Computed values

H loss from CHC* to give C2* and H* on the Si-terminated (10-11) facet of hexagonal-phase MoSi2 by rev-vdW-DF2 (remark: this method missed its lab check; the barrier may be too low, as DFT didn't follow the whole path) => barrier height from the adsorbed reactant to the transition state 1.75 eV
CHNH(ads) → HCN(ads) + H(ads) on the Ir(111) surface by rev-vdW-DF2 (remark: this method missed its lab check) => barrier height from the adsorbed reactant to the transition state 1.34 eV
the reaction CH3CH2CH* → CH3CH2C* + H* on Al-terminated θ-CuAl2(001) by r²SCAN+rVV10//rev-vdW-DF2 (remark: the same calculation in rev-vdW-DF2 missed its lab check; the surface itself rearranges) => barrier height from the adsorbed reactant to the transition state 1.57 eV
the reaction RhI* → Rh* + I* on Rh(111) by r²SCAN+rVV10//rev-vdW-DF2 (remark: the same calculation in rev-vdW-DF2 missed its lab check; the slab's lower magnetic state isn't used) => barrier height from the adsorbed reactant to the transition state 0.17 eV